Q: What does r²SCAN give for Ag2SiS3 (space group P21/c)?
A: The distance between the nearest silicon and sulfur atoms is 2.09 angstrom and the distance between the nearest silver and sulfur atoms is 2.52 angstrom.

Q: What does HSE give for Al on Si's site next to Te on Si's site in diamond cubic Si (space group Fd-3m)?
A: The (0/+1) donor level above the valence band is 1.06 eV and the (0/+1) donor level below the conduction band is 0.08 eV.

Task: estimate the r²SCAN result for Cu3Se2 (space group P-421m).
Answer: distance between the nearest copper and selenium atoms 2.42 angstrom

Task: estimate the r²SCAN with HSE06 band edges result for S on In's site in MgIn2S4 (space group Fd-3m) (remark: further charges may be stable).
Answer: N_unpaired (q = +1) 0.00, N_unpaired (q = 0) 1, N_unpaired (q = -1) 0.00 and N_unpaired (q = -3) 0.00

Task: estimate the r²SCAN result for neutral Vac_Rh in A15 RhNb3 (Rh-rich growth conditions).
Answer: formation energy 4.7 eV

Q: What does r²SCAN give for the (210) surface plane of InLaF6 (space group Fm-3m) (top layer F, then F, F, LaInF2 and F, from the bulk band edges)?
A: The ionization potential is 10.8 eV.

Q: What does r²SCAN give for the (001) surface plane of GaCr2V3 (space group P4/mmm) (top layer V, then Cr)?
A: The work function φ is 3.6 eV.

Task: estimate the DD-RSH-CAM result for N on O's site in Na3OCl (space group Pm-3m).
Answer: (0/+1) donor level above the valence band 3.30 eV, (0/+1) donor level below the conduction band 2.68 eV, (−1/0) acceptor level above the valence band 5.13 eV and (−1/0) acceptor level below the conduction band 0.85 eV